Calculated properties

tetragonal perovskite PTO was studied in GGA-PBE, where its computed minimum vertical band gap equals 2.884 eV.